clean tungsten (110) surface, (cyclopentadienyl)tris(dimethylamido)hafnium adsorbed on a full inhibitor layer of butylphosphonic acid (bound by BuPO3H2 → PC4H10O3* + ½ H2; 5.4 per nm²), less one molecule per cell,, A = 1.48 nm² per cell by r²SCAN+rVV10 (remark: the reference layer relaxed to a lower form) => shortest Hf–H distance between the molecule and an inhibitor (Hf in the molecule, H in the inhibitor) 3.30 Å, elevation of the precursor's Hf above the highest non-hydrogen atom of the undisturbed layer 3.2 Å, net Bader charge on the adsorbed molecule 0.01 e